Computed values

We ran r2SCAN+rVV10//rev-vdW-DF2 on CH3C(CH)C(CH)CH3* + O* → CH3C(C)C(CH)CH3* + OH* on Ru(10-11) (remark: the same calculation in rev-vdW-DF2 missed its lab check) and found that its energy barrier measured from the isolated adsorbed reactants is 1.38 eV. When cyclo[CH2CH2CHCHCH2CHCHCH]_ad + O_ad → cyclo[CCH2CH2CHCHCH2CHCH]_ad + OH_ad on the (211) surface of Rh is calculated with RPBE//rev-vdW-DF2, the energy barrier measured from the isolated adsorbed reactants is 1.39 eV. When the reaction MoH2(EtCp)2* + H* → MoH2(EtCp)* + EtCpH* on Mo(110) (EtCpH: 1-ethylcyclopentadiene) is calculated with RPBE//rev-vdW-DF2 (remark: a much lower path may exist; only an estimate, as no saddle converged), the energy barrier measured from the isolated adsorbed reactants is 2.47 eV. When the reaction Ir(chd)* + O* → Ir(cyclo[CH2CHCHCHCHCH])* + OH* on Ir(111) (chd: 1,3-cyclohexadiene) is calculated with RPBE//rev-vdW-DF2, the energy barrier measured from the isolated adsorbed reactants is 1.38 eV.